CH$_{3}$C(O)CHC(CH$_{2}$)O/Pt(111) adsorption system by rev-vdW-DF2 => shortest interfacial C–Pt bond, adsorbate C to surface Pt 2.11 angstrom, shortest interfacial O–Pt bond, adsorbate O to surface Pt 2.15 angstrom, longest intra-adsorbate C-C bond length 1.50 angstrom, longest carbon-oxygen bond length in the adsorbate 1.28 angstrom